Crystal, Symmetry, System, Method, Remark, Volume [Å³ per atom]
CuAgLiTe2, No. 12, -, SevenNet-0 (machine-learned potential), doubtful: it relaxed to a cell whose proportions differ from the given one's by over 8%, 26.5
ordered GeS0.5Te0.5, No. 8, biaxially strained by -0.75% in the (100) plane, LDA, -, 22.1
MnSiO4, No. 65, biaxially strained by +0.5% in the (001) plane, GGA-PBE, -, 8.8
BaSrTi2O6, Pmm2, -, MACE-MPA-0+D3(BJ) (machine-learned potential), -, 12.5
ZrAgZnC2, I-4m2, -1.6% biaxial strain in the (001) plane, PET-OMAD-S (machine-learned potential), -, 18.0
Al2LaB, No. 180, -2% [11-20] uniaxial strain, GGA-PBE, -, 18.7
SiGa, No. 186, -, GGA-PBE, -, 22.3
PbSiBi2, No. 160, -, GGA-PBEsol, -, 33.8